PBEsol predicts that a (010) slab of InSn (C2/m) (8.5 Å film) has a DOS near E$_{F}$ (about ±0.2 eV) of 0.619 states/eV per atom.